Simulation summary

At the HSE06 on r2SCAN geometries level, an In atom (bonded to 5 O; 3.80 Å from the defect) at an O vacancy holding one H (charge -1; as H on metal; the missing O was bonded to 1 In and 3 Zn; nearest metals Ga at 1.5 Å, In at 1.8 Å, Zn at 2.5 Å, Zn at 2.6 Å and Zn at 3.3 Å) in amorphous InGaZnO_x (In/Ga/Zn molar ratio 1/1/4) (remark: such values missed their lab check, which had only other elements; a learned potential made the glass; metals trap two of the electrons, and in HSE06 such forms are almost never as stable as charge +1) shows a ¹¹⁵In NQCC (C_Q) of -55 MHz.
At the r2SCAN on HSE06 geometries level, a vacancy of Si next to interstitial F in diamond cubic Si (Fd-3m) (charge 0, spin 1/2, about Cs symmetry) shows a summed spin population Σρ(F) of 0.04 electrons and a summed spin population Σρ(Si) of 0.96 electrons.
According to rev-vdW-DF2, MoBr₃ surface species on an MoSi₂(112) slab (tetragonal, Si-terminated) (remark: this method missed its lab check on binding energies) has an adsorption Gibbs free energy ΔG_ads(T, p) at T = 200 °C and p = 10 Pa, harmonic approximation of -3.67 eV, an adsorption Gibbs free energy ΔG_ads(T, p) at T = 300 °C and p = 10 Pa, harmonic approximation of -3.38 eV and an adsorption Gibbs free energy ΔG_ads(T, p) at T = 400 °C and p = 10 Pa, harmonic approximation of -3.09 eV.
According to RPBE ΔSCF on r2SCAN+rVV10 geometries, a surface Ir atom (bonded to 9 Ir, and to Cl of the adsorbate; level with the adsorbate-free surface's top heavy atom; one of 2 alike) beside intact adsorbed BCl3 on adsorbate-free Ir(111) (coverage 0.98 per nm²) (remark: its lab check passed, but had no case like this; at best metastable, as a reacted form is lower) has an EB(Ir 4f7/2) (EF = 0, calibrated to one experimental line) of 60.59 eV and an Ir 4f7/2 CLS relative to the substrate component of -0.22 eV.
At the rev-vdW-DF2 level, NH₃ adsorbed on C₂H₅-precovered Ru(10-15) with 5.9 C₂H₅ per nm² (1.35 nm² cell) (remark: the layer has a lower arrangement that the search missed; the search may have missed a lower arrangement of the layer) shows a net QTAIM charge on the adsorbate of 0.12 e, a ΔΦ_ads of -0.27 eV and a top harmonic vibrational frequency of the adsorbed species of 3446 1/cm.
At the HSE06 + Boltzmann transport with a constant relaxation time level, monoclinic Sc₃RuC₄ (C2/m) (r2SCAN structure, axes b < c < a) (remark: the same calculation in r2SCAN missed its lab check on Hall coefficients for a constant mean free path; the mean Hall coefficient's sign depends on the scattering that is assumed; so anisotropic that a polycrystal's value can lie far from the mean) shows an ordinary Hall effect (OHE) coefficient averaged over orientations at 295 K (weak field, negative for electrons) of 6.45 ×10⁻¹⁰ m³/C.
According to transition-state theory on r2SCAN+rVV10, the reaction Mg (adatom) + Al (top layer) → Mg (top layer) + Al (adatom) (an adatom's exchange into the top layer) on bare AlAs(110) (1.36 nm² cell) (remark: not checked against measurements; its electronic state is in doubt) has a log10 of the rate coefficient for crossing the barrier, in s⁻¹, at 400 °C of -0.6, a log10 of the rate coefficient for crossing the barrier, in s⁻¹, at 550 °C of 1.9 and a log10 of the rate coefficient for crossing the barrier, in s⁻¹, at 700 °C of 3.5.
According to HSE06 on r2SCAN geometries, a Ga atom (bonded to 4 O; 2.35 Å from the defect) at interstitial H (charge +1; as a hydroxyl; nearest metals Ga at 2.4 Å, Ga at 2.5 Å, Ga at 2.5 Å, Ga at 2.7 Å and Ga at 2.8 Å) in Ga₂O₃ in the amorphous state (remark: such values missed their lab check; a learned potential made the glass) has a C_Q (e²qQ/h) of ⁷¹Ga of -18.2 MHz.
According to r2SCAN+rVV10, anatase TiO₂:In,Sb (4 In and 4 Sb at Ti sites, 8-formula-unit cell) (lowest arrangement found, stress-free, space group I-4m2) (remark: not checked against measurements) has an average Sb bond length of 1.987 angstrom, a shortest bond distance involving antimony of 1.958 angstrom, an effective coordination number (ECN) of antimony of 6, a Δr_max(Sb) from the ideal site of 0.00 angstrom, an average In bond length of 2.131 angstrom and a shortest bond distance involving indium of 2.089 angstrom.
At the harmonic transition-state theory on RPBE//rev-vdW-DF2 level, the reaction Al(CH2CHCH2)(CH3)2* → Al(CH2CHCH2)(CH3)* + CH3* on Al/Co-terminated CoAl(110) (remark: the path may not begin at the reactant's pose) shows a log10 of the reverse rate constant in s⁻¹ at 300 °C, per site at unit coverages of 5.1 and a log₁₀ of the surface reaction probability per collision from the gas phase at 300 °C of -0.5.
According to rev-vdW-DF2, the AlI₃* + CuCl* → AlClI₃* + Cu* step on the (001) surface of θ-CuAl₂ with Al termination (remark: this method puts whole depositions too far uphill; an adsorbate has partly split; the surface itself rearranges) has a ΔrE for separately adsorbed species of 0.20 eV.
At the LAK on r2SCAN geometries level, an O atom (bonded to 3 In and 1 Zn; 2.71 Å from the defect) at an O vacancy holding one H (charge -1; as H on metal; the missing O was bonded to 2 In, 1 Ga and 1 Zn; nearest metals In at 1.5 Å, In at 1.8 Å, In at 2.6 Å, In at 2.8 Å and Ga at 3.4 Å) in amorphous InGaZnO_x (In/Ga/Zn molar ratio 2/3/1) (remark: such values missed their lab check; a learned potential made the glass; metals trap two of the electrons, and in HSE06 such forms are almost never as stable as charge +1) shows a ¹⁷O C_Q of -2.25 MHz.